At the rev-vdW-DF2 level, the reaction Ru(PhEt)(chd)* → Ru(cyclo[CH2CHCHCHCHCH])(PhEt)* + H* on Ru(0001) precovered with 7.5 O per nm² (1.59 nm² cell, PhEt: ethylbenzene, chd: 1,3-cyclohexadiene) shows a transition-state C–H bond length for the bond being broken of 1.51 Å, a magnitude of the imaginary frequency at the transition state in the rigid-slab approximation of 692 cm^-1, a q_ads(TS), net Bader charge of 0.64 e and a ZPE correction to Ea,fwd of -0.06 eV.